Ti2MoAl3 (Cmmm) was studied in HSE06 hybrid DFT (remark: doubtful: it includes the strain energy of another functional's geometry), where its formation energy equals -0.4 eV/atom.

Within SevenNet-0 (machine-learned potential), Ta6InSn (Pm-3) is found to have a formation energy of 0.0 eV/atom.

iron disilicide (FeSi2) (P4/mmm) was studied in DFT-LDA (remark: doubtful: it includes the strain energy of another functional's geometry), where its formation energy equals -0.4 eV/atom. In the lab, FeSi2 (P4/mmm) shows a formation enthalpy of -77.8 kJ/mol (tetragonal).

Within MS-PBEl, Sr2Zn2GeSn (P-6m2) (remark: doubtful: it includes the strain energy of another functional's geometry) is found to have a formation energy of -0.5 eV/atom.